Relaxed structures from a DFT study of interstitial Na in Al8SbAs7 (F-43m)

They can include metastable forms and reference structures, such as a clean host or a free molecule. Learned potentials proposed many of the starting structures, and made any amorphous part.

A periodic cell (Al32As28NaSb4, charge +1), relaxed in r2SCAN:
65
Lattice="0 11.485 0 -11.485 0 0 0 0 11.485" pbc="T T T"
Al -4.291 1.416 1.412
Al -7.305 4.156 1.371
Al -1.415 4.291 1.412
Al -10.045 7.171 1.413
Al -4.145 7.315 1.363
Al -7.171 10.046 1.412
Al -9.999 1.463 1.491
Al -1.46 10.003 1.489
As -11.478 2.859 2.859
As -5.725 2.855 2.858
As -8.607 5.736 2.859
Na -5.728 5.74 2.876
As -2.853 5.726 2.855
As -11.467 8.604 2.857
As -5.735 8.609 2.855
As -8.603 11.47 2.859
As -2.858 11.481 2.858
Al -7.232 1.48 4.242
Al -9.982 4.229 4.242
Al -1.48 7.233 4.239
Al -4.228 9.982 4.24
Al -1.398 1.397 4.292
Al -10.065 10.064 4.291
Al -4.192 4.189 4.42
Al -7.276 7.275 4.419
As -8.603 2.858 5.736
Sb -11.475 5.731 5.722
As -2.857 8.604 5.734
As -11.472 11.474 5.737
Sb -5.728 11.473 5.722
As -2.796 2.795 5.79
As -5.734 5.731 5.753
As -8.669 8.668 5.793
Al -10.041 1.421 7.164
Al -4.25 1.455 7.245
Al -1.455 4.247 7.245
Al -7.175 4.288 7.172
Al -10.007 7.21 7.244
Al -4.29 7.173 7.169
Al -7.213 10.007 7.244
Al -1.421 10.04 7.16
As -11.464 2.857 8.604
As -5.736 2.854 8.6
As -8.608 5.725 8.601
As -2.853 5.739 8.598
As -11.478 8.607 8.601
As -5.722 8.609 8.6
As -8.605 11.482 8.604
As -2.854 11.466 8.602
Al -7.157 1.401 10.027
Al -1.482 1.483 9.978
Al -4.218 4.219 9.959
Al -10.062 4.306 10.028
Al -7.239 7.24 9.961
Al -1.399 7.155 10.023
Al -9.979 9.98 9.979
Al -4.307 10.063 10.026
As -8.656 2.806 11.417
Sb -5.725 5.732 11.418
As -2.796 8.665 11.407
As -2.856 2.858 11.475
As -11.472 5.734 11.475
As -8.602 8.604 11.474
Sb -11.472 11.476 11.463
As -5.731 11.475 11.475

A periodic cell (Al32As28NaSb4, charge +1), relaxed in r2SCAN:
65
Lattice="0 11.485 0 -11.485 0 0 0 0 11.485" pbc="T T T"
Sb -0.035 0.006 0.007
As -8.65 2.878 0.006
As -2.908 2.879 0.011
Sb -5.776 5.747 0.009
As -8.652 8.62 0
As -2.908 8.621 0.007
Al -10.201 7.072 1.338
Al -7.102 10.171 1.333
Al -10.039 1.506 1.496
Al -4.328 1.461 1.453
Al -7.265 4.251 1.495
Al -1.49 4.295 1.455
Al -4.281 7.234 1.497
Al -1.536 10.008 1.496
As -8.651 0.018 2.882
As -2.91 0.012 2.881
As -5.776 2.879 2.883
As -0.044 2.875 2.885
As -8.654 5.738 2.885
As -2.909 5.743 2.882
Na -8.656 8.617 2.876
As -5.771 8.622 2.883
As -0.05 8.618 2.885
Al -7.265 1.506 4.271
Al -1.493 1.456 4.317
Al -10.04 4.247 4.271
Al -4.33 4.296 4.316
Al -1.538 7.23 4.272
Al -4.28 10.006 4.271
Al -7.108 7.075 4.43
Al -10.196 10.165 4.43
Sb -5.776 0.009 5.755
As -0.1 0.064 5.815
As -8.652 2.876 5.761
As -2.91 2.878 5.754
As -5.722 5.687 5.815
Sb -0.037 5.746 5.757
As -8.653 8.619 5.765
As -2.909 8.618 5.761
Al -10.086 1.456 7.207
Al -4.287 1.498 7.248
Al -7.225 4.297 7.207
Al -1.531 4.255 7.248
Al -4.332 7.187 7.207
Al -1.491 10.047 7.207
Al -10.04 7.232 7.256
Al -7.265 10.007 7.252
As -8.65 0.013 8.624
As -2.906 0.007 8.626
As -5.781 2.878 8.623
As -0.036 2.878 8.625
As -8.654 5.742 8.627
As -2.911 5.749 8.624
As -5.776 8.621 8.625
As -0.045 8.619 8.626
Al -7.221 1.459 10.044
Al -1.529 1.499 10.006
Al -10.086 4.295 10.048
Al -4.289 4.255 10.003
Al -7.266 7.232 9.998
Al -1.494 7.186 10.045
Al -10.038 10.006 9.994
Al -4.327 10.049 10.043
As -5.712 0.072 11.43
As -0.102 5.688 11.437

A periodic cell (Al32As28NaSb4, charge +1), relaxed in r2SCAN:
65
Lattice="0 11.485 0 -11.485 0 0 0 0 11.485" pbc="T T T"
Sb -5.741 5.738 0.006
As -8.593 8.59 0.006
Al -4.408 1.431 1.443
Al -1.436 4.406 1.434
Al -10.054 7.178 1.43
Al -7.182 10.048 1.432
Na -1.454 1.439 1.457
Al -9.942 1.488 1.482
Al -7.246 4.25 1.491
Al -4.254 7.241 1.492
Al -1.49 9.944 1.488
As -11.439 2.931 2.929
As -5.762 2.888 2.888
As -8.604 5.762 2.857
As -2.892 5.756 2.889
As -11.473 8.607 2.876
As -5.768 8.597 2.861
As -2.946 11.426 2.944
As -8.613 11.468 2.876
Al -7.247 1.488 4.249
Al -9.925 4.292 4.292
Al -4.324 4.316 4.32
Al -7.18 7.169 4.314
Al -1.495 7.241 4.251
Al -4.304 9.912 4.303
Al -10.054 10.045 4.313
Al -1.444 1.433 4.407
Sb -5.746 0.004 5.743
As -5.748 5.745 5.746
Sb -0.007 5.739 5.739
As -8.614 8.611 5.733
As -8.602 2.859 5.76
As -2.892 2.889 5.76
As -2.863 8.597 5.767
As -11.475 11.47 5.76
Al -10.053 1.429 7.176
Al -4.252 1.487 7.245
Al -7.175 4.309 7.173
Al -1.493 4.25 7.243
Al -9.986 7.224 7.223
Al -4.317 7.169 7.178
Al -7.23 9.98 7.227
Al -1.434 10.049 7.179
As -8.592 0.012 8.59
As -11.468 2.879 8.605
As -5.762 2.86 8.6
As -8.61 5.736 8.607
As -2.86 5.763 8.602
As -5.736 8.611 8.611
As -0.008 8.591 8.59
As -2.879 11.467 8.612
Al -1.484 1.486 9.941
Al -4.293 4.29 9.925
Al -9.899 9.898 9.897
Al -10.046 4.316 10.043
Al -7.226 7.223 9.983
Al -7.178 1.429 10.051
Al -1.432 7.179 10.051
Al -4.318 10.044 10.051
As -2.93 2.929 11.439
Sb -11.385 11.387 11.382
As -8.608 2.88 11.465
As -11.469 5.76 11.467
As -2.879 8.607 11.47
As -5.762 11.469 11.473

A periodic cell (Al32As28NaSb4, charge +1), relaxed in r2SCAN:
65
Lattice="0 11.485 0 -11.485 0 0 0 0 11.485" pbc="T T T"
Al -10.051 7.18 1.299
Al -4.314 1.431 1.398
Al -7.191 4.184 1.408
Al -1.441 4.306 1.397
Al -1.557 10.039 1.413
Al -7.17 10.06 1.387
Al -9.994 1.508 1.457
Al -4.237 7.239 1.455
As -8.599 0.019 2.815
As -2.883 0.019 2.845
As -5.726 2.863 2.844
As -0.019 2.867 2.833
As -8.556 5.695 2.771
As -2.878 5.73 2.832
As -5.725 8.635 2.814
As -0.053 8.674 2.774
Al -7.242 1.506 4.213
Al -10.008 4.206 4.223
Al -1.543 7.226 4.226
Al -4.243 9.994 4.216
Al -1.438 1.434 4.28
Al -4.312 4.309 4.277
Na -10.036 7.197 4.259
Al -7.077 7.174 4.264
Al -10.053 10.153 4.268
Sb -5.746 0.007 5.694
As -0.017 0.017 5.724
As -2.898 2.849 5.697
As -8.614 2.869 5.722
As -5.729 5.729 5.722
As -2.882 8.62 5.723
Sb -0.112 5.637 5.82
As -8.554 8.685 5.754
Al -10.059 1.437 7.143
Al -7.178 4.305 7.144
Al -4.312 7.173 7.144
Al -1.444 10.055 7.145
Al -4.264 1.485 7.211
Al -10.003 7.232 7.247
Al -1.598 4.149 7.301
Al -7.191 10.043 7.268
As -8.626 0.023 8.59
As -11.483 2.847 8.603
As -5.755 2.87 8.581
As -8.612 5.729 8.583
As -2.9 5.75 8.603
As -5.726 8.607 8.589
As -0.021 8.624 8.587
As -2.879 11.478 8.581
Al -7.239 7.235 9.945
Al -9.997 9.997 9.947
Al -7.175 1.43 10.02
Al -1.512 1.483 9.969
Al -4.266 4.238 9.97
Al -10.06 4.308 10.014
Al -1.439 7.171 10.014
Al -4.316 10.055 10.02
Sb -11.478 0.007 11.449
As -5.741 0.005 11.447
As -8.625 2.864 11.427
As -0.018 5.728 11.432
Sb -5.743 5.757 11.449
As -8.598 8.635 11.429
As -2.881 8.609 11.427
As -2.879 2.871 11.461

A periodic cell (Al64As56NaSb8, charge +1), relaxed in r2SCAN:
129
Lattice="-11.485 0 11.485 0 11.485 11.485 -11.485 11.485 0" pbc="T T T"
As -2.869 2.869 0.005
Sb -5.741 5.742 0.007
As -8.615 8.615 0.005
As -2.875 0.009 2.87
As -5.738 2.873 2.871
As -0.008 2.875 2.871
As -8.613 5.747 2.871
As -2.872 5.738 2.871
As -11.476 8.61 2.87
As -5.747 8.613 2.871
As -8.61 11.477 2.871
Al -4.311 4.311 4.309
Al -7.174 7.175 4.309
Al -10.053 10.053 4.313
Al -12.917 12.917 4.312
As -8.616 2.869 5.748
As -2.871 2.871 5.733
As -5.742 5.743 5.738
As -8.614 8.614 5.733
As -2.869 8.616 5.748
As -11.485 11.486 5.739
As -14.353 8.617 5.752
As -8.617 14.353 5.753
Al -7.173 4.312 7.164
Al -9.995 7.242 7.227
Al -4.311 7.174 7.164
Al -7.241 9.996 7.228
Al -12.911 10.059 7.177
Al -10.059 12.912 7.178
Al -15.729 12.975 7.227
Al -12.975 15.729 7.227
As -8.617 0.007 8.616
As -11.477 2.868 8.616
As -5.746 2.868 8.602
As -14.357 5.749 8.623
As -8.617 5.739 8.601
As -2.868 5.746 8.602
As -17.222 8.613 8.623
As -11.491 8.612 8.612
As -5.738 8.617 8.601
As -0.006 8.617 8.616
As -14.359 11.48 8.612
As -8.611 11.491 8.612
As -2.868 11.478 8.616
As -11.479 14.36 8.613
As -5.749 14.358 8.623
As -8.612 17.221 8.623
Al -10.07 4.327 10.031
Al -7.255 7.255 9.968
Al -9.994 9.995 9.983
Al -4.327 10.071 10.031
Al -18.642 12.899 10.032
Al -12.974 12.975 9.983
Al -15.715 15.716 9.968
Al -12.899 18.643 10.031
Al -12.915 7.18 10.057
Al -15.79 10.055 10.057
Al -7.179 12.916 10.057
Al -10.054 15.791 10.058
As -8.672 2.812 11.42
Sb -5.743 5.743 11.435
As -2.812 8.673 11.42
As -11.486 5.741 11.485
As -14.356 8.614 11.48
As -8.617 8.618 11.486
As -17.228 11.484 11.486
Sb -11.485 11.485 11.482
As -5.741 11.486 11.486
As -14.352 14.353 11.485
As -8.614 14.356 11.481
As -11.484 17.228 11.486
Al -12.921 4.313 12.916
Al -10.062 7.184 12.906
Al -18.657 10.049 12.916
Al -7.183 10.062 12.907
Al -15.785 12.909 12.907
Al -4.313 12.922 12.916
Al -18.81 15.645 12.869
Al -12.909 15.786 12.908
Al -10.048 18.657 12.916
Al -15.645 18.81 12.868
Al -15.732 7.238 12.979
Al -12.979 9.991 12.973
Al -21.494 12.96 12.996
Al -9.991 12.979 12.973
Al -7.238 15.732 12.979
Al -12.96 21.495 12.996
As -8.618 5.752 14.354
As -11.483 8.614 14.355
As -5.751 8.617 14.355
As -14.356 11.487 14.355
As -8.613 11.483 14.355
As -17.219 14.351 14.354
As -11.486 14.357 14.355
Na -17.228 17.228 14.384
As -14.352 17.22 14.355
Al -12.984 7.238 15.73
Al -15.731 9.986 15.731
Al -18.731 12.979 15.738
Al -7.237 12.985 15.731
Al -21.476 15.724 15.736
Al -9.985 15.732 15.731
Al -12.978 18.731 15.737
Al -15.724 21.477 15.736
Al -10.078 10.079 15.778
Al -12.892 12.893 15.778
Al -15.68 15.68 15.922
Al -18.775 18.775 15.922
Sb -11.484 5.744 17.216
Sb -17.226 11.486 17.217
As -11.486 11.486 17.233
Sb -5.743 11.486 17.216
Sb -11.485 17.226 17.217
As -8.686 8.687 17.296
As -14.284 14.284 17.295
As -17.226 17.228 17.251
Al -12.919 10.05 18.657
Al -10.05 12.919 18.657
Al -15.753 12.955 18.748
Al -18.669 15.786 18.672
Al -12.954 15.753 18.749
Al -21.5 18.701 18.748
Al -15.784 18.671 18.674
Al -18.701 21.501 18.748
Al -12.98 12.981 21.478
Al -15.734 15.734 21.484
Al -18.719 18.719 21.485
Al -21.473 21.474 21.478
Sb -11.485 11.485 22.965

A periodic cell (Al32As28NaSb4, charge +1), relaxed in r2SCAN:
65
Lattice="0 11.485 0 -11.485 0 0 0 0 11.485" pbc="T T T"
As -5.752 0.017 0.014
Sb -0.008 0.015 0.013
As -8.62 2.872 0.015
As -2.878 2.88 0.017
Sb -5.733 5.733 0.027
As -0.017 5.753 0.018
As -8.642 8.64 0.041
As -2.871 8.623 0.01
Al -4.317 1.438 1.439
Al -1.439 4.314 1.441
Al -10.075 7.181 1.444
Al -7.184 10.075 1.44
Al -10.003 1.506 1.51
Al -7.249 4.249 1.506
Al -4.246 7.247 1.502
Al -1.504 10.004 1.505
As -8.616 0.014 2.874
As -2.876 0.02 2.877
As -5.747 2.87 2.868
As -0.015 2.881 2.882
As -8.638 5.746 2.862
As -2.865 5.752 2.867
As -5.74 8.642 2.856
As -0.01 8.623 2.871
Al -7.245 1.505 4.25
Al -7.177 7.184 4.223
Al -1.499 7.247 4.249
Al -4.245 10.001 4.247
Al -1.439 1.439 4.318
Al -9.998 4.249 4.254
Al -4.261 4.263 4.261
Al -10.107 10.109 4.272
Sb -5.727 0.026 5.731
As -8.636 2.859 5.748
As -2.867 2.87 5.749
As -5.684 5.688 5.684
Sb -0.023 5.735 5.737
As -2.855 8.641 5.742
As -8.677 8.679 5.703
As -0.015 0.017 5.753
Al -10.075 1.44 7.188
Al -4.247 1.505 7.248
Al -7.18 4.229 7.182
Al -1.504 4.25 7.249
Na -7.169 7.171 7.162
Al -4.225 7.182 7.178
Al -7.25 10.097 7.25
Al -1.439 10.074 7.185
Al -10.091 7.251 7.257
As -8.643 0.038 8.644
As -2.872 0.013 8.619
As -5.746 2.859 8.638
As -0.014 2.872 8.621
As -2.862 5.745 8.638
As -0.04 8.641 8.644
As -8.681 5.696 8.684
As -5.703 8.675 8.676
Al -1.507 1.504 10.006
Al -4.251 4.248 10.001
Al -10.005 10.002 10.007
Al -7.187 1.44 10.075
Al -10.112 4.266 10.113
Al -7.252 7.248 10.095
Al -1.444 7.181 10.076
Al -4.273 10.107 10.106

A periodic cell (Al32As28NaSb4, charge +1), relaxed in HSE06:
65
Lattice="0 11.485 0 -11.485 0 0 0 0 11.485" pbc="T T T"
Al -4.293 1.419 1.414
Al -7.309 4.153 1.37
Al -1.418 4.293 1.413
Al -10.043 7.169 1.414
Al -4.143 7.318 1.363
Al -7.169 10.044 1.413
Al -10 1.462 1.494
Al -1.458 10.004 1.492
As -11.478 2.863 2.858
As -5.725 2.859 2.859
As -8.603 5.737 2.86
Na -5.728 5.737 2.879
As -2.858 5.726 2.856
As -11.466 8.601 2.857
As -5.735 8.604 2.856
As -8.599 11.469 2.858
As -2.861 11.481 2.858
Al -7.233 1.482 4.241
Al -9.979 4.229 4.241
Al -1.483 7.232 4.239
Al -4.229 9.979 4.239
Al -1.397 1.396 4.287
Al -10.066 10.065 4.287
Al -4.187 4.185 4.421
Al -7.277 7.276 4.421
As -8.603 2.859 5.737
Sb -11.474 5.732 5.715
As -5.732 5.731 5.747
As -2.858 8.603 5.735
As -11.472 11.474 5.736
Sb -5.73 11.473 5.715
As -2.79 2.789 5.796
As -8.674 8.673 5.796
Al -10.041 1.421 7.163
Al -4.254 1.452 7.245
Al -7.172 4.29 7.168
Al -1.452 4.251 7.244
Al -10.01 7.207 7.245
Al -4.291 7.171 7.167
Al -7.21 10.01 7.244
Al -1.422 10.04 7.16
As -11.463 2.856 8.604
As -5.737 2.858 8.6
As -8.604 5.725 8.6
As -2.856 5.739 8.598
As -11.48 8.609 8.602
As -5.723 8.606 8.598
As -8.606 11.484 8.604
As -2.853 11.466 8.602
Al -7.153 1.401 10.026
Al -1.482 1.483 9.979
Al -4.22 4.221 9.964
Al -10.061 4.309 10.026
Al -7.24 7.241 9.965
Al -1.399 7.152 10.023
Al -9.979 9.979 9.979
Al -4.31 10.063 10.023
As -8.661 2.801 11.411
Sb -5.727 5.734 11.425
As -2.791 8.67 11.402
As -2.857 2.859 11.478
As -11.472 5.733 11.477
As -8.602 8.605 11.477
Sb -11.47 11.476 11.461
As -5.73 11.475 11.477

A periodic cell (Al32As28NaSb4, net moment 1 μB), relaxed in HSE06:
65
Lattice="0 11.485 0 -11.485 0 0 0 0 11.485" pbc="T T T"
Al -4.282 1.425 1.421
Al -7.324 4.137 1.398
Al -1.427 4.28 1.421
Al -10.037 7.18 1.421
Al -4.136 7.325 1.384
Al -7.181 10.035 1.421
Al -9.985 1.477 1.502
Al -1.476 9.986 1.501
As -2.859 0.002 2.858
As -11.481 2.862 2.857
As -5.715 2.853 2.86
As -8.609 5.747 2.86
Na -5.728 5.735 2.884
As -2.852 5.724 2.853
As -11.461 8.604 2.857
As -5.738 8.611 2.853
As -8.6 11.467 2.856
Al -7.247 1.494 4.228
Al -9.966 4.214 4.229
Al -1.494 7.245 4.227
Al -4.215 9.967 4.228
Al -1.409 1.408 4.285
Al -10.055 10.054 4.285
Al -4.176 4.172 4.402
Al -7.291 7.287 4.402
As -8.6 2.86 5.742
Sb -11.473 5.73 5.712
As -5.73 5.732 5.746
As -2.855 8.605 5.74
As -11.471 11.476 5.731
Sb -5.73 11.473 5.712
As -2.792 2.794 5.795
As -8.668 8.67 5.796
Al -10.037 1.425 7.169
Al -7.177 4.285 7.175
Al -4.287 7.176 7.173
Al -1.427 10.036 7.167
Al -4.247 1.46 7.251
Al -1.461 4.244 7.255
Al -10.003 7.215 7.251
Al -7.218 10.001 7.255
As -8.603 0.004 8.605
As -11.458 2.858 8.605
As -5.738 2.857 8.597
As -8.605 5.724 8.598
As -2.855 5.744 8.599
As -11.483 8.608 8.6
As -5.718 8.607 8.6
As -2.854 11.465 8.601
Al -7.159 1.407 10.023
Al -1.488 1.488 9.971
Al -4.213 4.212 9.954
Al -10.056 4.303 10.023
Al -7.249 7.248 9.955
Al -1.406 7.157 10.02
Al -9.972 9.972 9.969
Al -4.306 10.057 10.021
As -8.656 2.806 11.405
Sb -5.731 5.729 11.427
As -2.8 8.662 11.398
As -2.855 2.859 11.474
As -11.472 5.733 11.479
As -8.603 8.607 11.474
Sb -11.471 11.474 11.47
As -5.73 11.475 11.479

A periodic cell (Al32As28NaSb4, charge +1), relaxed in DD-RSH-CAM:
65
Lattice="0 11.485 0 -11.485 0 0 0 0 11.485" pbc="T T T"
Al -4.294 1.419 1.415
Al -7.308 4.153 1.371
Al -1.418 4.294 1.414
Al -10.042 7.169 1.415
Al -4.144 7.317 1.364
Al -7.168 10.043 1.414
Al -10 1.462 1.495
Al -1.459 10.004 1.492
As -11.479 2.864 2.858
As -5.725 2.86 2.859
As -8.602 5.737 2.86
Na -5.728 5.737 2.879
As -2.859 5.726 2.856
As -11.466 8.601 2.857
As -5.735 8.603 2.856
As -8.598 11.468 2.858
As -2.861 11.482 2.857
Al -7.233 1.483 4.241
Al -9.978 4.228 4.241
Al -1.484 7.233 4.238
Al -4.229 9.978 4.238
Al -1.397 1.397 4.287
Al -10.066 10.065 4.287
Al -4.189 4.186 4.42
Al -7.276 7.275 4.42
As -8.603 2.859 5.738
Sb -11.474 5.732 5.714
As -5.732 5.731 5.746
As -2.858 8.603 5.735
As -11.472 11.474 5.736
Sb -5.73 11.473 5.714
As -2.79 2.789 5.796
As -8.673 8.672 5.796
Al -10.041 1.421 7.163
Al -4.254 1.452 7.245
Al -7.172 4.29 7.168
Al -1.453 4.251 7.245
Al -10.01 7.207 7.245
Al -4.292 7.17 7.167
Al -7.211 10.009 7.245
Al -1.422 10.04 7.16
As -8.606 -0.001 8.604
As -11.463 2.856 8.604
As -5.737 2.858 8.6
As -8.604 5.725 8.6
As -2.856 5.739 8.598
As -11.48 8.609 8.602
As -5.723 8.606 8.598
As -2.853 11.466 8.602
Al -7.153 1.401 10.027
Al -1.483 1.484 9.979
Al -4.22 4.221 9.964
Al -10.061 4.309 10.027
Al -7.24 7.241 9.965
Al -1.399 7.152 10.023
Al -9.978 9.979 9.979
Al -4.31 10.063 10.023
As -8.661 2.801 11.412
Sb -5.727 5.734 11.425
As -2.791 8.671 11.402
As -2.857 2.859 11.478
As -11.472 5.733 11.477
As -8.602 8.605 11.478
Sb -11.47 11.476 11.461
As -5.73 11.475 11.477

A periodic cell (Al32As28NaSb4, net moment 1 μB), relaxed in DD-RSH-CAM:
65
Lattice="0 11.485 0 -11.485 0 0 0 0 11.485" pbc="T T T"
Al -4.283 1.425 1.421
Al -7.323 4.139 1.398
Al -1.427 4.282 1.421
Al -10.037 7.178 1.421
Al -4.137 7.324 1.384
Al -7.18 10.035 1.421
Al -9.986 1.476 1.503
Al -1.476 9.987 1.502
As -2.859 0.002 2.858
As -11.481 2.863 2.857
As -5.714 2.854 2.86
As -8.608 5.747 2.86
Na -5.728 5.736 2.884
As -2.853 5.724 2.853
As -11.46 8.603 2.857
As -5.738 8.609 2.853
As -8.6 11.467 2.856
Al -7.246 1.494 4.229
Al -9.966 4.215 4.229
Al -1.494 7.245 4.227
Al -4.216 9.967 4.227
Al -1.409 1.407 4.285
Al -10.055 10.054 4.285
Al -4.178 4.174 4.402
Al -7.289 7.286 4.402
As -8.6 2.861 5.742
Sb -11.473 5.73 5.711
As -5.73 5.732 5.745
As -2.855 8.605 5.74
As -11.471 11.476 5.732
Sb -5.73 11.473 5.711
As -2.793 2.795 5.795
As -8.668 8.67 5.795
Al -10.037 1.425 7.169
Al -7.177 4.285 7.174
Al -4.287 7.175 7.172
Al -1.427 10.036 7.167
Al -4.247 1.46 7.251
Al -1.461 4.244 7.255
Al -10.003 7.214 7.25
Al -7.218 10.001 7.254
As -8.603 0.004 8.605
As -11.458 2.859 8.605
As -5.738 2.858 8.597
As -8.605 5.724 8.598
As -2.856 5.744 8.599
As -11.482 8.607 8.6
As -5.718 8.607 8.6
As -2.854 11.465 8.601
Al -7.159 1.407 10.024
Al -1.489 1.489 9.971
Al -4.213 4.212 9.955
Al -10.056 4.304 10.024
Al -7.249 7.247 9.956
Al -1.406 7.156 10.021
Al -9.972 9.972 9.97
Al -4.306 10.057 10.021
As -8.656 2.806 11.406
Sb -5.731 5.729 11.427
As -2.799 8.663 11.398
As -2.855 2.859 11.474
As -11.472 5.733 11.478
As -8.603 8.607 11.474
Sb -11.471 11.474 11.469
As -5.73 11.475 11.479
